DFT results

| Formula | Space group | System | measured | Theory | Result |
|---|---|---|---|---|---|
| tetragonal Ag2 Cd1 Ge1 Te4 | I4̄ | (110) face, outermost layer AgGeTe₂, subsurface Te and, on the other side, outermost layer Te, subsurface AgCd | - | r²SCAN+rVV10 | mean surface energy 0.44 J/m²; mean tensile surface stress averaged over directions 0.7 N/m |
| orthorhombic Al1 B8 Ni9 | Cmcm | (111) face, outermost layer Ni, subsurface B and, on the other side, outermost layer B, subsurface 3 B | - | DFT (r2SCAN) | mean surface energy 2.22 J/m²; mean tensile surface stress averaged over directions 4.5 N/m |
| orthorhombic B12 C2 Mg1 | Imma | (010) face, outermost layer Mg, subsurface BC and, on the other side, outermost layer BC, subsurface B | - | DFT (r2SCAN) | mean surface energy 2.69 J/m²; mean tensile surface stress averaged over directions -1.1 N/m |
| tetragonal Ge3 La1 Rh1 | I4mm | (001) face, outermost layer La, subsurface Ge and, on the other side, outermost layer Rh, subsurface 2 Ge | - | DFT (r2SCAN) | mean surface energy 1.40 J/m²; mean tensile surface stress averaged over directions 0.4 N/m |
| lutetium aluminum garnet (Lu₃Al₅O₁₂) | - | (100) face, outermost layer half a plane of LuAl, subsurface 2 O | - | DFT (r2SCAN) | mean surface energy 1.96 J/m²; filled surface states above valence top 1.54 eV; empty surface states below conduction bottom 1.41 eV; mean tensile surface stress averaged over directions 1.6 N/m |
| orthorhombic Ga1 Ge2 Ni1 Y1 | Cmmm | (001) face, outermost layer YGe, subsurface NiGaGe and, on the other side, outermost layer NiGaGe, subsurface YGe | - | DFT (r2SCAN) | mean surface energy 1.49 J/m²; mean tensile surface stress averaged over directions 1.1 N/m |
| L12 Ni₃Pt | Pm3̄m | (110) face, outermost layer NiPt, subsurface 2 Ni and, on the other side, outermost layer 2 Ni, subsurface NiPt | - | DFT (r2SCAN) | mean surface energy 2.25 J/m²; mean tensile surface stress averaged over directions 1.4 N/m |
| cubic C3 Pu2 | I4̄3d | (100) face, outermost layer 4 C, subsurface Pu₂C and, on the other side, outermost layer Pu₂C, subsurface Pu₂C | - | DFT (r2SCAN) | mean surface energy 1.48 J/m²; mean tensile surface stress averaged over directions 0.4 N/m |
| tetragonal Co1 Ga5 Tm1 | P4/mmm | (001) face, outermost layer TmGa, subsurface 2 Ga and, on the other side, outermost layer 2 Ga, subsurface Co | - | DFT (r2SCAN) | mean surface energy 1.21 J/m²; mean tensile surface stress averaged over directions 1.9 N/m |
| orthorhombic Hf2 Mg1 O5 | Cmcm | (001) face, outermost layer MgO, subsurface O and, on the other side, outermost layer O, subsurface HfO | - | DFT (r2SCAN) | mean surface energy 1.18 J/m²; empty surface states below conduction bottom 0.66 eV; mean tensile surface stress averaged over directions 0.0 N/m |
| epsilon-Mg₂₃Al₃₀ | - | (0001) face, outermost layer Mg, subsurface 3 Al and, on the other side, outermost layer 3 Al, subsurface 6 Mg | - | DFT (r2SCAN) | mean surface energy 0.81 J/m²; mean tensile surface stress averaged over directions 1.0 N/m |
| Cu2In2Se3S | C2 | (110) surface, ending in Cu over Se and, on the other side, ending in Se over In | - | DFT (r2SCAN) | mean surface energy 0.43 J/m²; mean tensile surface stress averaged over directions 0.2 N/m |
| cubic Al1 Mn2 V1 | Fm3̄m | (100) face, outermost layer VAl, subsurface 2 Mn and, on the other side, outermost layer 2 Mn, subsurface VAl | - | DFT (r2SCAN) | mean surface energy 1.93 J/m²; mean tensile surface stress averaged over directions 1.8 N/m |
| Pb3SI3Br | P21/m | (001) surface, ending in I over Br and, on the other side, ending in I over Pb | - | r²SCAN+rVV10 | mean surface energy 0.19 J/m²; mean tensile surface stress averaged over directions 0.1 N/m |
| cubic Ga12 Pt1 Tb4 | Im3̄m | (110) face, outermost layer half a plane of Ga, subsurface 2 Ga and Tb₂Ga₂ and, on the other side, outermost layer half a plane of Ga, subsurface Tb₂PtGa₂ | - | DFT (r2SCAN) | mean surface energy 1.22 J/m²; mean tensile surface stress averaged over directions 1.0 N/m |
| Ba2Al7Si | P-4m2 | (001) surface, ending in Al over AlSi and, on the other side, ending in Ba over Al and 2 Al | - | DFT (r2SCAN) | mean surface energy 1.05 J/m²; mean tensile surface stress averaged over directions 0.8 N/m |
| rhombohedral Al1 Pt2 Sr1 | R3̄m | (101̄1) face, outermost layer Sr, subsurface Pt and, on the other side, outermost layer Pt, subsurface Sr | - | DFT (r2SCAN) | mean surface energy 1.22 J/m²; mean tensile surface stress averaged over directions 1.9 N/m |
| hexagonal Cu1 Mg3 Rh1 Y3 Zn1 | P6̄ | (112̄0) face, outermost layer Y, subsurface Mg and, on the other side, outermost layer Y, subsurface Y and RhCuZn | - | DFT (r2SCAN) | mean surface energy 1.17 J/m²; mean tensile surface stress averaged over directions 0.6 N/m |
| 57R-SiC | - | (011̄2) face, outermost layer C (out of Si₄C₄), subsurface SiC (out of Si₃C₃), half a plane of Si₄C₄, half a plane of Si₄C₄, Si₄C₄, Si₃C₃ (out of Si₄C₄) and Si₃C₃ and, on the other side, outermost layer SiC (out of Si₄C₄), subsurface half a plane of Si₄C₄, half a plane of Si₄C₄, Si₂C₂ (out of Si₃C₃), Si₄C₃ (out of Si₄C₄) and Si₄C₄ | SiC (hexagonal, P63mc): mean surface energy = 3 J/m² | DFT (r2SCAN) | mean surface energy 3.87 J/m²; mean tensile surface stress averaged over directions -0.3 N/m |
| tetragonal ordered YMg₀.₂Zn₀.₈ | P4/mmm | (100) face, outermost layer 5 Y, subsurface MgZn₄ and, on the other side, outermost layer MgZn₄, subsurface 5 Y | - | DFT (r2SCAN) | mean surface energy 1.32 J/m²; mean tensile surface stress averaged over directions 1.1 N/m |
| cubic Al1 Cr1 Mn1 V1 | F4̄3m | (100) face, outermost layer CrMn, subsurface VAl and, on the other side, outermost layer VAl, subsurface CrMn | - | DFT (r2SCAN) | mean surface energy 2.13 J/m²; mean tensile surface stress averaged over directions 1.1 N/m |
| tetragonal Ba1 Mg12 | I4/mmm | (110) face, outermost layer BaMg₂, subsurface 2 Mg and, on the other side, outermost layer 2 Mg, subsurface 2 Mg and 2 Mg | - | DFT (r2SCAN) | mean surface energy 0.74 J/m²; mean tensile surface stress averaged over directions 0.5 N/m |
| L12 Pd₃Sn | - | (110) face, outermost layer PdSn, subsurface 2 Pd and, on the other side, outermost layer 2 Pd, subsurface PdSn | - | DFT (r2SCAN) | mean surface energy 1.50 J/m²; mean tensile surface stress averaged over directions 0.9 N/m |
| tetragonal Pd3 Zn1 Zr8 | P4/mmm | (001) face, outermost layer Zn, subsurface Zr and, on the other side, outermost layer Zr, subsurface Zr, Pd, Zr, Zr, Pd, Zr, Zr and Pd | - | DFT (r2SCAN) | mean surface energy 1.71 J/m²; mean tensile surface stress averaged over directions 1.8 N/m |